DFT results

| formula | case | theory | remark | result |
|---|---|---|---|---|
| bare monoclinic ZrO2(-111) | etch step ClF3(g) → ClF2 (on 1 O) + F (on 1 Zr) (ClF3 breaking its Cl-F bond), 1.33 nm² cell | rev-vdW-DF2//r2SCAN+rVV10 | not checked against measurements; a barrierless path may exist; other bonds change too | barrier height above the first point on the reaction path 0.00 eV; transition-state energy relative to the separated reactants -1.40 eV; reverse barrier 0.13 eV; overall reaction barrier, taken as the greatest climb from any state to one after it 0.00 eV |
| α-cristobalite SiO2(101) with 4.9 single silanols per nm² | reaction Y-O-H* + ZrCl4 → Y-O-ZrCl3* + HCl (next cycle's ligand exchange; following O-H* + YCp3 → O-Y(C5H5)2* + CpH and then O-Y(C5H5)2* + H2O → O-Y(C5H5)(OH)* + CpH and then O-Y(C5H5)(OH)* + H2O → O-Y(OH)2* + CpH; the grafted Y is bonded to three O and one OH of the surface), 1.63 nm² cell | HSE06-D3(BJ)//r2SCAN+rVV10 with a ωB97M-V cluster correction | r2SCAN+rVV10 missed its lab check on barriers; a surface group had already gained or lost an atom, unlike in the equation; the starting fragment isn't quite the equation's | forward barrier from the adsorbed state 1.40 eV; transition-state energy relative to the separated reactants -1.35 eV; activation barrier for the reverse reaction, starting from the adsorbed products 0.08 eV; overall barrier height including desorption, max(Ej − Ei) over all states i and later states j 1.84 eV |